{"compound": "SiHCl2 on Si-terminated NbSi2(10-12) with a preadsorbed CH3O density of 7.8 × 10¹⁴ cm⁻²", "system": "surface cell area 1.53 nm²", "method": "rev-vdW-DF2", "remark": "the surface itself rearranges", "shortest Si–Nb bond length between adsorbate and surface [angstrom]": 2.63, "shortest bond between an Si atom of the adsorbate and an Si atom of the surface [angstrom]": 2.80, "length of the longest Cl-Si bond within the adsorbed species [angstrom]": 2.21, "d(Si–H) in the adsorbate [angstrom]": 1.49}